Simulation summary

At the r²SCAN+rVV10 level, Sn8Ge4PbSi3 (P3m1) (remark: doubtful: it includes the strain energy of another functional's geometry) shows an enthalpy of mixing ΔH_mix from the P3m1 end members Sn2GeSi and Sn2GePb of -3.635 meV atom⁻¹.